Simulation summary

Q: What does DFT-r2SCAN give for Ba4Fe3CrO8 (No. 123)?
A: The mass per unit volume is 5.98 g/cm³, the cohesive energy (E_coh) is 5.22 eV/atom and the density of states at the Fermi level is 0.038 per eV per atom.

Q: What does DFT-r2SCAN give for K2SrIn7 (No. 63)?
A: The mass per unit volume is 5.33 g/cm³, the decomposition energy (negative if stable) is -8 meV/atom, the cohesive energy (E_coh) is 2.41 eV/atom and the density of states at the Fermi level is 0.24 per eV per atom.

Task: estimate the DFT-r2SCAN result for Sr2MnGe2 (Cmcm).
Answer: mass per unit volume 4.78 g/cm³, decomposition energy (negative if stable) 18 meV/atom, cohesive energy (E_coh) 3.53 eV/atom and density of states at the Fermi level 0.15 per eV per atom

Q: What does DFT-r2SCAN give for Cs2Ni(PO4)(OH) (No. 11)?
A: The mass per unit volume is 4.47 g/cm³, the decomposition energy (negative if stable) is 36 meV/atom and the cohesive energy (E_coh) is 4.53 eV/atom.

Q: What does r2SCAN+U+rVV10 give for CoO2 (No. 58)?
A: The mass per unit volume is 6.08 g/cm³ and the density of states at the Fermi level is 0.018 per eV per atom.

Task: estimate the DFT-PBE result for Li2MgGe (No. 194).
Answer: mass per unit volume 2.48 g/cm³, cohesive energy (E_coh) 2.45 eV/atom and density of states at the Fermi level 0.08 per eV per atom

Task: estimate the DFT-r2SCAN result for Gd2NiGe2 (No. 12).
Answer: mass per unit volume 8.53 g/cm³, decomposition energy (negative if stable) -13 meV/atom, cohesive energy (E_coh) 4.94 eV/atom and density of states at the Fermi level 0.49 per eV per atom

Q: What does DFT-r2SCAN give for Co2Mn3O8 (R3m)?
A: The mass per unit volume is 5.17 g/cm³, the cohesive energy (E_coh) is 4.95 eV/atom and the density of states at the Fermi level is 0.30 per eV per atom.
In the lab, Co2Mn3O8 (orthorhombic, Pmn21) shows a density of 5.13 g/cm³.